First-principles data

At the r²SCAN+rVV10 level, the orthorhombic Sr2AuTe (010) surface in No. 63 shows a work function of 3.4 eV. According to r2SCAN meta-GGA, the tetragonal Ta8O (101) surface in No. 139 has a work function of 4.6 eV.